DFT results

initially bare monoclinic ZrO2(-111), then modified (O replaced by 2 F: 10.5 per nm²), recoil ejection of ZrF from the surface, kick along the outward normal to the group ZrF as a whole with ligands that it shared with its neighbours, which has 3 Zr-O, 4 Zr-F and 1 F-Zr bonds to the surface and whose Zr lies 4.33 Å below the highest atom, 1.33 nm² cell at 0 K by r2SCAN meta-GGA → mean length of its Zr-O bonds to the surface (before the kick) 2.10 Å, mean length of its Zr-F bonds to the surface (before the kick) 2.21 Å, length of its F-Zr bond to the surface (before the kick) 2.09 Å, Zr-F bond length within the group (before the kick) 2.09 Å, total Bader charge of the group (before the kick) 2.01 e, Bader charge of the kicked Zr (before the kick) 2.75 e